Computed values

hydroxylated monoclinic HfO2(001), with 7.6 bridging OH per nm², reaction O-H* + AlMe3 → O-AlMe2* + CH4 (first ligand exchange), simulation box cross-sectional area: 1.06 nm2 by transition-state theory on RPBE//r2SCAN+rVV10 (remark: r2SCAN+rVV10 missed its lab check on barriers) => log10 of the rate constant of crossing the barrier in s⁻¹ (from the adsorbed state, 100 °C) 11.0, log10 of the rate constant of crossing the barrier in s⁻¹ (from the adsorbed state, 200 °C) 11.6, log10 of the rate constant of crossing the barrier in s⁻¹ (from the adsorbed state, 300 °C) 11.9
HfF4(100), ligand transfer F* + SiCl(CH3)3 → Cl* + SiF(CH3)3, which hands Cl to a top Hf atom (originally bonded to 6 F), periodic surface cell, 1.52 nm² in area by transition-state theory on HSE06-D3(BJ)//r2SCAN+rVV10 (remark: r2SCAN+rVV10 missed its lab check on barriers) => log10 of the rate constant of crossing the barrier in s⁻¹ (from the adsorbed state, 150 °C) 0.7, log10 of the rate constant of crossing the barrier in s⁻¹ (from the adsorbed state, 250 °C) 2.9, log10 of the rate constant of crossing the barrier in s⁻¹ (from the adsorbed state, 350 °C) 4.5
(2×1)-reconstructed Si0.5Ge0.5(100) surface with each dimer atom terminated by one hydrogen atom, etch step (*Si)GeH3 + *Si-H → *Si + *Si + GeH4(g) (GeH4 leaving, with a neighbour's H; once the site has reacted with 2 H2), reaction site: Ge, initial bonds to H: 1.53, 1.53 and 1.54 Å, to Si: 2.39 Å, bond broken: 2.39 Å, cell area: 1.22 nm² by transition-state theory on HSE06-D3(BJ)//r2SCAN+rVV10 (remark: r2SCAN+rVV10 missed its lab check on barriers; one random arrangement of the alloy) => log10 of the rate constant of crossing the barrier in s⁻¹ (25 °C) -20.6, log10 of the rate constant of crossing the barrier in s⁻¹ (250 °C) -5.8, log10 of the rate constant of crossing the barrier in s⁻¹ (600 °C) 2.2
Pt(111) clean surface, reaction MoO2Cl* → MoO2* + Cl* (further dissociation; following MoO2Cl2 → MoO2Cl* + Cl*; the grafted Mo is bonded to three Pt of the surface), slab model with a 1.07 nm² lateral cell by transition-state theory on RPBE//r2SCAN+rVV10 (remark: not checked against measurements; its electronic state is in doubt) => log10 of the rate constant of crossing the barrier in s⁻¹ (100 °C) 3.1, log10 of the rate constant of crossing the barrier in s⁻¹ (200 °C) 5.2, log10 of the rate constant of crossing the barrier in s⁻¹ (300 °C) 6.5, log10 of the rate constant of crossing the barrier in s⁻¹ (400 °C) 7.4
otherwise clean Ge(001)-(2×1) surface, reaction C2H5* → H* + C2H4(g) (β-hydride elimination; the group's β H atom goes to a surface Ge atom that is two bonds from its site) at the two atoms of one dimer (Ge-C2H5 and Ge-H), slab model with a 2.56 nm² lateral cell by transition-state theory on rev-vdW-DF2//r2SCAN+rVV10 (remark: not checked against measurements; the products lie above the transition state) => log10 of the rate constant of crossing the barrier in s⁻¹ (300 °C) -0.5, log10 of the rate constant of crossing the barrier in s⁻¹ (400 °C) 1.6, log10 of the rate constant of crossing the barrier in s⁻¹ (500 °C) 3.1
amorphous InGaZnO4 with 6.9 OH groups per square nanometer, reaction O-SnMe3* + H2O → O-SnMe2(OH)* + CH4 (co-reactant's ligand exchange; following O-H* + SnMe4 → O-SnMe3* + CH4; the grafted Sn is bonded to one O of the surface), slab model with a 1.16 nm² lateral cell by transition-state theory on rev-vdW-DF2//r2SCAN+rVV10 (remark: r2SCAN+rVV10 missed its lab check on barriers; a lower path may exist; one patch of a glass that a learned potential made) => log10 of the rate constant of crossing the barrier in s⁻¹ (from the adsorbed state, 300 °C) 1.3, log10 of the rate constant of crossing the barrier in s⁻¹ (from the adsorbed state, 400 °C) 2.9
silanol-terminated SiO2(101) in the α-cristobalite structure, αOH = 4.9 OH/nm² (single silanols only), reaction Hf-O-H* + LaCp3 → Hf-O-La(C5H5)2* + CpH (next cycle's ligand exchange; following O-H* + HfCl4 → O-HfCl3* + HCl and then O-HfCl3* + H2O → O-HfCl2(OH)* + HCl and then O-HfCl2(OH)* + H2O → O-HfCl(OH)2* + HCl and then O-HfCl(OH)2* + H2O → O-Hf(OH)3* + HCl; the grafted Hf is bonded to one O and one OH of the surface), slab model with a 1.63 nm² lateral cell by transition-state theory on r2SCAN+rVV10 (remark: this method missed its lab check on barriers; the products lie above the transition state) => log10 of the rate constant of crossing the barrier in s⁻¹ (from the adsorbed state, 100 °C) 4.6, log10 of the rate constant of crossing the barrier in s⁻¹ (from the adsorbed state, 200 °C) 6.2, log10 of the rate constant of crossing the barrier in s⁻¹ (from the adsorbed state, 300 °C) 7.3, log10 of the rate constant of crossing the barrier in s⁻¹ (from the adsorbed state, 400 °C) 8.1
Cl-covered Si(001)-2×1, strained by +3.0% in its plane, reaction Sn (second layer) + Si (top layer) → Sn (top layer) + Si (second layer) (direct exchange between the top two layers; the two bonded atoms swap places directly, with no adatom or vacancy to help), 2.51 nm² cell by transition-state theory on r2SCAN+rVV10 (remark: not checked against measurements) => log10 of the rate constant of crossing the barrier in s⁻¹ (400 °C) -11.6, log10 of the rate constant of crossing the barrier in s⁻¹ (600 °C) -5.8, log10 of the rate constant of crossing the barrier in s⁻¹ (800 °C) -2.2, log10 of the rate constant of crossing the barrier in s⁻¹ (1000 °C) 0.3
otherwise unpassivated GaN(10-10) surface, reaction Ga(CH3)2* → GaCH3* + CH3* (decomposition of an adsorbed fragment; the group's CH3 moves to a surface Ga atom that is three or more bonds from its site, and its Ga atom bonds to a surface N atom that is two bonds from its site) at two bonded surface atoms (Ga-H and N-Ga(CH3)2), slab model with a 1.32 nm² lateral cell by transition-state theory on ωB97M-V//r2SCAN+rVV10 (remark: r2SCAN+rVV10 missed its lab check on barriers) => log10 of the rate constant of crossing the barrier in s⁻¹ (700 °C) 11.1, log10 of the rate constant of crossing the barrier in s⁻¹ (900 °C) 11.2, log10 of the rate constant of crossing the barrier in s⁻¹ (1100 °C) 11.4
Mo(110) clean surface, reaction Cl* + AlMe2* → AlMe2Cl (ligand's removal by a reducing agent's fragment; following AlMe2Cl → AlMe2* + Cl*; the grafted Al is bonded to three Mo of the surface), slab model with a 1.12 nm² lateral cell by transition-state theory on r2SCAN+rVV10 (remark: not checked against measurements; the products lie above the transition state) => log10 of the rate constant of crossing the barrier in s⁻¹ (100 °C) 5.7, log10 of the rate constant of crossing the barrier in s⁻¹ (200 °C) 7.1, log10 of the rate constant of crossing the barrier in s⁻¹ (300 °C) 8.0, log10 of the rate constant of crossing the barrier in s⁻¹ (400 °C) 8.6
hydroxylated α-Al2O3(0001), with 15.3 bridging OH per nm², reaction O-AlMe2* + O3 → O-AlMe(CH2-OOOH)* (oxidant's insertion; following O-H* + AlMe3 → O-AlMe2* + CH4; the grafted Al is bonded to one O and one OH of the surface), 1.37 nm² cell by transition-state theory on r2SCAN+rVV10 (remark: not checked against measurements; a higher saddle may lie on the way; an electron probably moves on adsorption; its electronic state is in doubt; one determinant describes ozone poorly; the surface has already gained unpaired spins) => log10 of the rate constant of crossing the barrier in s⁻¹ (from the adsorbed state, 100 °C) 1.3, log10 of the rate constant of crossing the barrier in s⁻¹ (from the adsorbed state, 200 °C) 3.7, log10 of the rate constant of crossing the barrier in s⁻¹ (from the adsorbed state, 300 °C) 5.2, log10 of the rate constant of crossing the barrier in s⁻¹ (from the adsorbed state, 400 °C) 6.3
AlN(10-10) with Al-NH2 and N-H surface groups, one on each top Al and N atom, reaction N-H* + ZrCp(NMe2)3 → N-Zr(C5H5)(NMe2)2* + HNMe2 (first ligand exchange), slab model with a 0.93 nm² lateral cell by transition-state theory on rev-vdW-DF2//r2SCAN+rVV10 (remark: r2SCAN+rVV10 missed its lab check on barriers) => log10 of the rate constant of crossing the barrier in s⁻¹ (from the adsorbed state, 100 °C) -0.6, log10 of the rate constant of crossing the barrier in s⁻¹ (from the adsorbed state, 200 °C) 2.1, log10 of the rate constant of crossing the barrier in s⁻¹ (from the adsorbed state, 300 °C) 3.9, log10 of the rate constant of crossing the barrier in s⁻¹ (from the adsorbed state, 400 °C) 5.1
otherwise bare Si(001)-(2×1) with one C atom immediately beneath the site, reaction Cl* + H* → HCl(g) (recombinative desorption) at neighbouring atoms of two dimers in one row (Si-Cl and Si-H), slab model with a 2.36 nm² lateral cell by transition-state theory on rev-vdW-DF2//r2SCAN+rVV10 (remark: r2SCAN+rVV10 missed its lab check on barriers; a bare dimer is flat rather than buckled in some state; a state with two lone dangling bonds may have a lower, spin-polarized form; the products lie above the transition state) => log10 of the rate constant of crossing the barrier in s⁻¹ (400 °C) -4.2, log10 of the rate constant of crossing the barrier in s⁻¹ (600 °C) -0.1, log10 of the rate constant of crossing the barrier in s⁻¹ (800 °C) 2.4, log10 of the rate constant of crossing the barrier in s⁻¹ (1000 °C) 4.1
beta-Si3N4 (0001) surface, 6.0 NH2/nm² + 6.0 NH/nm², reaction N-H* + Si2Cl6 → N-Si(SiCl3)Cl2* + HCl (first ligand exchange; SiCl3 = trichlorosilyl), slab model with a 1.50 nm² lateral cell by transition-state theory on ωB97M-V//r2SCAN+rVV10 with a CCSD(T) cluster correction (remark: r2SCAN+rVV10 missed its lab check on barriers) => log10 of the rate constant of crossing the barrier in s⁻¹ (from the adsorbed state, 300 °C) 9.0, log10 of the rate constant of crossing the barrier in s⁻¹ (from the adsorbed state, 400 °C) 9.6
Ir(111) clean surface, reaction BCl3 → BCl2* + Cl* (dissociative adsorption), slab model with a 1.02 nm² lateral cell by transition-state theory on rev-vdW-DF2//r2SCAN+rVV10 (remark: r2SCAN+rVV10 missed its lab check on barriers) => log10 of the rate constant of crossing the barrier in s⁻¹ (from the adsorbed state, 100 °C) 11.7, log10 of the rate constant of crossing the barrier in s⁻¹ (from the adsorbed state, 200 °C) 12.0
beta-ZrF4 (100), ligand transfer F* + Hacac → acac* + HF, which hands acac to a top Zr atom (originally bonded to 6 F), periodic surface cell, 1.54 nm² in area by transition-state theory on rev-vdW-DF2//r2SCAN+rVV10 (remark: r2SCAN+rVV10 missed its lab check on barriers; the products lie above the transition state) => log10 of the rate constant of crossing the barrier in s⁻¹ (from the adsorbed state, 150 °C) 6.8, log10 of the rate constant of crossing the barrier in s⁻¹ (from the adsorbed state, 250 °C) 8.0, log10 of the rate constant of crossing the barrier in s⁻¹ (from the adsorbed state, 350 °C) 8.8
H-passivated Si(001)-(2×1) with −3.0% biaxial in-plane strain, reaction Si3H8(g) + H* → SiH3* + Si2H6(g) (exchange with a surface group; the molecule's Si atom gives one of its own H atoms to the leaving group, and takes the surface's) at a surface Si atom, slab model with a 2.22 nm² lateral cell by transition-state theory on rev-vdW-DF2//r2SCAN+rVV10 (remark: not checked against measurements; a higher saddle may lie on the way; a lower path may exist) => log10 of the rate constant of crossing the barrier in s⁻¹ (from the adsorbed state, 800 °C) 5.0, log10 of the rate constant of crossing the barrier in s⁻¹ (from the adsorbed state, 1000 °C) 6.2
bare AlN(10-10) surface, reaction Ge (adatom) + Al (top layer) → Ge (top layer) + Al (adatom) (an adatom's exchange into the top layer), slab model with a 1.23 nm² lateral cell by transition-state theory on ωB97M-V//r2SCAN+rVV10 (remark: not checked against measurements) => log10 of the rate constant of crossing the barrier in s⁻¹ (1100 °C) 3.2, log10 of the rate constant of crossing the barrier in s⁻¹ (1350 °C) 4.7, log10 of the rate constant of crossing the barrier in s⁻¹ (1600 °C) 5.8
clean Si0.75Ge0.25(001)-(2×1) at the in-plane lattice constant of Si (−1.0% strain), reaction SiH2Cl2(g) → SiHCl2* + H* (dissociative adsorption; SiHCl2 goes to the Ge atom and H to the Si atom) at the two atoms of one dimer (bare Si and bare Ge), slab model with a 2.36 nm² lateral cell by transition-state theory on rev-vdW-DF2//r2SCAN+rVV10 (remark: r2SCAN+rVV10 missed its lab check on barriers; one random arrangement of the alloy) => log10 of the rate constant of crossing the barrier in s⁻¹ (from the adsorbed state, 800 °C) 9.8, log10 of the rate constant of crossing the barrier in s⁻¹ (from the adsorbed state, 1000 °C) 10.1
hydroxylated (0001) surface of hexagonal La2O3 with 10.0 OH groups per nm², reaction O-H* + AlMe2Cl → O-AlMeCl* + CH4 (first ligand exchange), slab model with a 1.20 nm² lateral cell by transition-state theory on ωB97M-V//r2SCAN+rVV10 (remark: r2SCAN+rVV10 missed its lab check on barriers; a higher saddle may lie on the way; a lower path may exist) => log10 of the rate constant of crossing the barrier in s⁻¹ (from the adsorbed state, 100 °C) -0.8, log10 of the rate constant of crossing the barrier in s⁻¹ (from the adsorbed state, 200 °C) 1.9, log10 of the rate constant of crossing the barrier in s⁻¹ (from the adsorbed state, 300 °C) 3.7, log10 of the rate constant of crossing the barrier in s⁻¹ (from the adsorbed state, 400 °C) 4.9
clean Si(001)-2×1, with one Sb atom just under the site, reaction PH3(g) → PH2* + H* (dissociative adsorption) at the two atoms of one dimer (bare Si and bare Si), 2.36 nm² cell by transition-state theory on rev-vdW-DF2//r2SCAN+rVV10 (remark: r2SCAN+rVV10 missed its lab check on barriers) => log10 of the rate constant of crossing the barrier in s⁻¹ (from the adsorbed state, 800 °C) 9.4, log10 of the rate constant of crossing the barrier in s⁻¹ (from the adsorbed state, 1000 °C) 9.9
hydroxylated monoclinic ZrO2(-111) with 4.5 bridging OH/nm², reaction O-Zr(NMe2)3* → O-Zr(NMe2)(NMeCH2)* + HNMe2 (hydrogen transfer between ligands; following O-H* + Zr(NMe2)4 → O-Zr(NMe2)3* + HNMe2; the grafted Zr is bonded to two O of the surface), slab model with a 1.33 nm² lateral cell by transition-state theory on rev-vdW-DF2//r2SCAN+rVV10 (remark: not checked against measurements; the products lie above the transition state) => log10 of the rate constant of crossing the barrier in s⁻¹ (100 °C) -6.5, log10 of the rate constant of crossing the barrier in s⁻¹ (200 °C) -2.5, log10 of the rate constant of crossing the barrier in s⁻¹ (300 °C) 0.2, log10 of the rate constant of crossing the barrier in s⁻¹ (400 °C) 2.0
Cu(100) with 1.0 Br per nm² on its terrace, etch step *CuBr + *Br → CuBr2(g) (the Cu is an adatom, and takes Br from the terrace), 1.01 nm² cell by transition-state theory on RPBE//r2SCAN+rVV10 (remark: not checked against measurements; a higher saddle may lie on the way; the products lie above the transition state) => log10 of the rate constant of crossing the barrier in s⁻¹ (25 °C) 10.0, log10 of the rate constant of crossing the barrier in s⁻¹ (250 °C) 11.0, log10 of the rate constant of crossing the barrier in s⁻¹ (600 °C) 11.5